{"formula": "CrF4", "sg": "C2/c", "case": "(310) surface, ending in F over half a plane of F, F, half a plane of F, F, F, Cr2F, 2 F, half a plane of F, F, 2 Cr, 3 F, half a plane of F and F", "xc": "r2SCAN+U+rVV10", "tensile surface stress averaged over directions [N/m]": 0.0}
{"formula": "Pt5AlP", "sg": "No. 123", "case": "(0 0 1) slab, terminated by a half layer of P, with 2 Pt beneath", "xc": "r2SCAN meta-GGA", "surface energy [J/m²]": 1.39}
{"formula": "Sc3PtAl3Ge2", "sg": "No. 189", "case": "(10-10) slab, Sc-terminated, with Ge beneath", "xc": "r2SCAN meta-GGA", "outer atoms move out from slab middle (Sc) [Å]": -0.14}
{"formula": "ZB InP", "case": "interstitial platinum", "xc": "DD-RSH-CAM", "remark": "further charges may be stable", "transition level above valence band (+2/+1) [eV]": 0.09, "transition level below conduction band (+2/+1) [eV]": 1.36, "transition level above valence band (+1/0) [eV]": 0.49, "transition level below conduction band (+1/0) [eV]": 0.97}
{"formula": "RbH2PO3", "sg": "No. 14", "case": "carbon on the oxygen site, atomic position 4e: 0.33, 0.13, 0.76", "xc": "HSE06 hybrid DFT", "remark": "further charges may be stable", "transition level above valence band (+2/0) [eV]": 3.11, "transition level below conduction band (+2/0) [eV]": 4.99, "transition level above valence band (0/-1) [eV]": 3.53, "transition level below conduction band (0/-1) [eV]": 4.57, "transition level above valence band (-1/-2) [eV]": 5.99, "transition level below conduction band (-1/-2) [eV]": 2.11}
{"formula": "BaPr2Sc2O7", "sg": "No. 136", "case": "oxygen monovacancy, 8j position, fractional coordinates 0.31, 0.31, 0.29, at the defect's most favourable allowed chemical potentials", "xc": "r2SCAN with HSE06 band edges", "remark": "further charges may be stable", "formation energy with Fermi level at valence band top (charge +2) [eV]": -6.54, "formation energy with Fermi level at valence band top (charge +1) [eV]": -3.48, "formation energy with Fermi level at valence band top (charge 0) [eV]": 0.49}
{"formula": "SiSeS", "sg": "No. 65", "case": "nitrogen on the sulfur site, growth conditions most conducive to defect formation", "xc": "r2SCAN+rVV10 with HSE06 band edges", "remark": "further charges may be stable", "formation energy with Fermi level at valence band top (charge +1) [eV]": 3.32, "formation energy with Fermi level at valence band top (charge 0) [eV]": 2.59, "formation energy with Fermi level at valence band top (charge -1) [eV]": 3.87}
{"formula": "Cu5O4(PO4)2", "sg": "No. 2", "case": "(1 0 0) slab, terminated by O (out of 3 O), with O, a half layer of P, 2 O (out of 3 O) and O beneath", "xc": "r2SCAN meta-GGA", "calculated gap at face [eV]": 0.17}
{"formula": "zircon-type ScAsO4", "case": "molybdenum on the arsenic site", "xc": "HSE06 hybrid DFT", "transition level above valence band (+1/0) [eV]": 4.18, "transition level below conduction band (+1/0) [eV]": 1.82, "transition level above valence band (-2/-3) [eV]": 5.40, "transition level below conduction band (-2/-3) [eV]": 0.60}
{"formula": "Sr4Cu2O7", "sg": "No. 14", "case": "interstitial hydrogen", "xc": "r2SCAN with HSE06 band edges", "unpaired electrons (charge +1)": 0.00, "unpaired electrons (charge 0)": 1}
{"formula": "CsAuF6", "sg": "R-3", "case": "(10-10) surface, ending in F over half a plane of F and F", "xc": "r2SCAN meta-GGA", "tensile surface stress averaged over directions [N/m]": 0.1}
{"formula": "Cu3VSeS3", "sg": "No. 160", "case": "(0001) slab, V-terminated, with SeS3 beneath, from the bulk band edges", "xc": "r2SCAN meta-GGA", "electron affinity [eV]": 3.22}
{"formula": "monoclinic HfO2", "sg": "P21/c", "case": "Y on Hf's site next to Zr on Hf's site", "xc": "PBE0", "remark": "the host may rearrange around Y_Hf(+1)", "binding energy (positive if they attract) (Y_Hf(+1) + Zr_Hf(0) → Y_Hf–Zr_Hf(+1)) [eV]": -0.02}
{"formula": "LaCuZn2", "sg": "Cmcm", "case": "(021) surface, ending in La over Zn", "xc": "r2SCAN meta-GGA", "outer atoms move out from slab middle (La) [Å]": -0.07}
{"formula": "LiSbF4", "sg": "No. 198", "case": "(2 1 0) slab, terminated by F (out of SbF2), with Sb, F, SbF (out of SbF2) and Li beneath", "xc": "r2SCAN meta-GGA", "outer atoms move out from slab middle (F) [Å]": -0.09}
{"formula": "delta′-SrSiO3", "sg": "P21/c", "case": "interstitial Sr, in the growth that favours it most", "xc": "r2SCAN with HSE06 band edges", "remark": "further charges may be stable", "formation energy with Fermi level in mid gap [eV]": 3.57}
{"formula": "BaAu2Sb2", "sg": "No. 11", "case": "(0 0 1) slab, terminated by a half layer of Sb, with Au beneath", "xc": "r2SCAN+rVV10", "surface energy [J/m²]": 0.86}
{"formula": "BaSiO3", "sg": "No. 166", "case": "cobalt on the silicon site, 6c (0, 0, 0.38)", "xc": "r2SCAN with HSE06 band edges", "remark": "Its formation energy is below zero at every Fermi level, so either the crystal takes up this defect in bulk, or a competing phase that would limit it isn't listed", "zero phonon line (electron capture at charge 0) [eV]": 4.31, "relaxation energy (electron capture at charge 0) [eV]": 0.72, "mean phonon energy (electron capture at charge 0) [meV]": 80, "lower bound on the Huang Rhys factor (electron capture at charge 0)": 8.9, "classical barrier to nonradiative capture (electron capture at charge 0) [eV]": 4.53, "emission peak if radiative (electron capture at charge 0) [eV]": 3.60}
{"formula": "Nb4AlC3 MAX phase", "case": "(0001) slab, Al-terminated, with Nb beneath", "xc": "r2SCAN meta-GGA", "work function [eV]": 4.27}
{"formula": "LiH", "sg": "No. 225", "case": "lithium interstitial, growth conditions most conducive to defect formation", "xc": "r2SCAN with HSE06 band edges", "formation energy with Fermi level at valence band top (charge +1) [eV]": -1.17, "formation energy with Fermi level at valence band top (charge 0) [eV]": 2.78}
{"formula": "CuPt-ordered In0.5Ga0.5P", "case": "self-trapped hole polaron", "xc": "r2SCAN meta-GGA", "remark": "no self-trapped carrier was found", "trapping energy [eV]": 0.00}
{"formula": "ordered AlSb0.75As0.25", "sg": "No. 215", "case": "(2 1 0) slab, terminated by a half layer of Al, with Al and SbAs beneath, from the bulk band edges", "xc": "HSE06 hybrid DFT", "electron affinity [eV]": 3.65}
{"formula": "ordered In0.2Ga0.8Sb", "sg": "No. 160", "case": "one gallium and one indium atom with their lattice sites swapped, charge: 0", "xc": "r2SCAN+rVV10", "energy to exchange two nearby atoms [eV]": -0.18}
{"formula": "Ga5As3S3", "sg": "No. 25", "case": "arsenic monovacancy, 1c (0.5, 0, 0.26)", "xc": "HSE06 hybrid DFT", "remark": "further charges may be stable", "transition level above valence band (+1/-1) [eV]": 0.77, "transition level below conduction band (+1/-1) [eV]": 0.94, "transition level above valence band (-1/-3) [eV]": 1.48, "transition level below conduction band (-1/-3) [eV]": 0.24}
{"formula": "ordered Hf0.5Zr0.5O2", "sg": "No. 7", "case": "aluminum–tungsten complex (Al(Zr)–W(Hf)), ordered alloy", "xc": "r2SCAN meta-GGA", "remark": "some electrons of Al_Zr–W_Hf(-4) may be the host's own; some electrons of W_Hf(-3) may be the host's own", "binding energy (positive if they attract) (Al_Zr(-1) + W_Hf(-3) → Al_Zr–W_Hf(-4)) [eV]": -0.18}
{"formula": "C4H12CaO10", "sg": "No. 2", "case": "(0 0 1) slab, O-terminated, with H beneath", "xc": "r2SCAN+rVV10", "surface energy [J/m²]": 0.40}
{"formula": "VOF3", "sg": "No. 14", "case": "(0 0 1) slab, F-terminated, with O beneath, from the bulk band edges", "xc": "HSE06 hybrid DFT", "ionization potential [eV]": 11.22}
{"formula": "Rb2GeS3", "sg": "C2/m", "case": "P on S's site, site 4g at 0 0.26 0", "xc": "HSE06 hybrid DFT", "transition level above valence band (+1/0) [eV]": 1.42, "transition level below conduction band (+1/0) [eV]": 1.97, "transition level above valence band (0/-1) [eV]": 1.74, "transition level below conduction band (0/-1) [eV]": 1.65}
{"formula": "clinopyroxene SrCoGe2O6", "case": "(0 1 0) slab, terminated by 2 O, with Sr beneath", "xc": "r2SCAN+U", "surface energy [J/m²]": 0.83}
{"formula": "TmFe2Si2", "sg": "No. 139", "case": "(1 0 1) slab, Fe-terminated, with Si beneath", "xc": "r2SCAN meta-GGA", "work function [eV]": 4.44}
{"formula": "Mg6GeO8", "sg": "No. 225", "case": "oxygen monovacancy, Wyckoff position 24e (0.23, 0, 0), at the chemical potential limit most favorable to the defect", "xc": "r2SCAN with HSE06 band edges", "remark": "further charges may be stable", "formation energy with Fermi level at valence band top (charge +2) [eV]": -3.31, "formation energy with Fermi level at valence band top (charge +1) [eV]": -0.46, "formation energy with Fermi level at valence band top (charge 0) [eV]": 2.96}
{"formula": "Y6SbO12", "sg": "No. 148", "case": "(14-50) slab, terminated by 2 O, with Y6SbO8 beneath", "xc": "r2SCAN meta-GGA", "surface energy [J/m²]": 1.24}